* CuLi2S2Se2Ta (Fmm2, #42): DFT-r2SCAN electron effective mass 0.59 m_e
* BaMg2O3 (Immm, #71): DFT-PBEsol formation energy -2.7 eV/atom
* Co3FeMn4 (P4/mmm, #123): DFT-PBEsol formation energy 0.0 eV/atom
* CaIrO3-type Al2O3, at 3 GPa: DFT-HSE06 computed band gap 6.7 eV [lab value: Al2O3 (α, R-3c) at ambient pressure: band gap = 8.7 eV (single crystal)]